Calculated properties

With r²SCAN, we obtain for tetragonal CaLi2O7Ta2 (space group I4/mmm, tetragonal) a calculated bandgap energy of 2.7 eV.
Calculations on orthorhombic CrRb2Te2 (space group Ibam, orthorhombic) with r²SCAN yield a calculated bandgap energy of 0.0 eV.
With HSE06, we obtain for cubic F4Fr2Pb (space group Fd-3m, cubic) a calculated bandgap energy of 5.5 eV.
With r2SCANh, we obtain for CuFeF6 (space group R-3) a calculated bandgap energy of 2.5 eV.
With r2SCAN+rVV10, we obtain for triclinic Cl7FeNi2 (space group P1, triclinic) a calculated bandgap energy of 0.6 eV.
Calculations on orthorhombic Mn4O11Sr4 (space group Amm2, orthorhombic) with GGA-PBEsol yield a calculated bandgap energy of 1.3 eV.
With r2SCAN+rVV10, we obtain for trigonal AgLuTe2 (space group P3m1, trigonal) a calculated bandgap energy of 1.4 eV.
With HSE06, we obtain for monoclinic CrO2F2 (chromyl fluoride) (space group P21/c, monoclinic) a calculated bandgap energy of 4.2 eV.
Calculations on orthorhombic Ag2HgI2S (space group Cmc21, orthorhombic) with HSE06 yield a calculated bandgap energy of 2.4 eV.
Calculations on GaGeTe (space group R-3m) (start: r²SCAN) with GW (G₀W₀@r2SCAN) yield a calculated bandgap energy of 1.1 eV.
Calculations on BaB2O4 (space group P212121) (start: r²SCAN) with GW (G₀W₀@r2SCAN) yield a calculated bandgap energy of 8.1 eV. Experiment gives BaB2O4 (β, R3c) a band gap of 6.2 eV (single crystal, 298 K, direct).
Calculations on orthorhombic Au2Ta (space group Immm, orthorhombic) with r²SCAN yield a calculated bandgap energy of 0.0 eV.
Calculations on tetragonal F5LaSr (space group P4/mmm, tetragonal) with HSE06 yield a calculated bandgap energy of 7.5 eV.
With HSE06, we obtain for thenardite-type cadmium orthosilicate a calculated bandgap energy of 3.2 eV.
Calculations on Zn3Te2S (space group I-4m2) with DD-RSH-CAM with spin-orbit coupling yield a calculated bandgap energy of 2.2 eV.
Calculations on MnCrSe2 (space group P-3m1) with GGA-PBE yield a calculated bandgap energy of 0.0 eV.
Calculations on Cs3BaI5 (space group R-3c) with r²SCAN yield a calculated bandgap energy of 4.2 eV.
With r²SCAN, we obtain for monoclinic CePt2Sn2 (space group P21/m, monoclinic) a calculated bandgap energy of 0.0 eV. Experiment gives CePt2Sn2 (phase not stated) a band gap of 0 eV (a metal, no gap).
With HSE06, we obtain for tetragonal CdSnTe4Tl2 (space group I-42m, tetragonal) a calculated bandgap energy of 1.1 eV.
Calculations on hexagonal AsBiNa6 (space group P-6m2, hexagonal) with HSE06 yield a calculated bandgap energy of 0.3 eV.
With HSE06, we obtain for monoclinic LuNa3O5Sn (space group C2/m, monoclinic) a calculated bandgap energy of 4.4 eV.
Calculations on cubic Ba2ClSb (space group Fm-3m, cubic) with HSE06 yield a calculated bandgap energy of 1.8 eV.
Calculations on orthorhombic BLuS3 (space group Pna21, orthorhombic) with HSE06 yield a calculated bandgap energy of 3.2 eV.
Calculations on tetragonal AgBi2La (space group P4/nmm, tetragonal) with r2SCAN+rVV10 yield a calculated bandgap energy of 0.0 eV.